First-principles data

At the PBE0-D3(BJ) level, the gas-phase reaction TeCl(OSiMe3) → TeCl + OSiMe3 shows a d(Te-O) to the leaving ligand in the reactant of 1.927 Å, a total WMBO to the leaving ligand of 0.84, a k_rel (relaxed force constant) of the bond undergoing dissociation of 352 N/m, a QTAIM charge of the leaving ligand in the reactant of -0.54 e and a vertical electronic dissociation energy (unrelaxed fragments) of 300 kJ mol⁻¹.

According to PBE0-D3(BJ), the gas-phase reaction TeCl(OiPr) → TeCl + OiPr has a d(Te-O) to the leaving ligand in the reactant of 1.930 Å, a total WMBO to the leaving ligand of 0.86, a k_rel (relaxed force constant) of the bond undergoing dissociation of 345 N/m, a QTAIM charge of the leaving ligand in the reactant of -0.52 e and a vertical electronic dissociation energy (unrelaxed fragments) of 256 kJ mol⁻¹.

According to PBE0-D3(BJ), the gas-phase reaction TeMe(OH) → TeMe + OH has a d(Te-O) to the leaving ligand in the reactant of 1.968 Å, a total WMBO to the leaving ligand of 0.82, a k_rel (relaxed force constant) of the bond undergoing dissociation of 320 N/m, a QTAIM charge of the leaving ligand in the reactant of -0.56 e and a vertical electronic dissociation energy (unrelaxed fragments) of 288 kJ mol⁻¹.

At the PBE0-D3(BJ) level, the gas-phase reaction TeH(OH) → TeH + OH shows a d(Te-O) to the leaving ligand in the reactant of 1.964 Å, a total WMBO to the leaving ligand of 0.84, a k_rel (relaxed force constant) of the bond undergoing dissociation of 325 N/m, a QTAIM charge of the leaving ligand in the reactant of -0.55 e and a vertical electronic dissociation energy (unrelaxed fragments) of 278 kJ mol⁻¹.